Compound; Space group; Case; Functional; Calculated direct gap Eg,dir [eV]
C₂₀H₁₈; C2; +1.2% (001) biaxial strain; r²SCAN+rVV10; 3.320